First-principles data

V6C3O (space group R3) by GFN1-xTB (tight binding) -> shear modulus (Hill average) 66.82 GPa, Young's modulus (Hill average) 175.7 GPa, elastic constant C11 249.2 GPa, elastic constant C12 97.38 GPa, elastic constant C13 129.8 GPa, elastic constant C33 210.9 GPa